Calculated properties

SrMg2Cu [Cmcm, #63] / DFT-PBEsol / mean atomic volume: 24.4 Å3/atom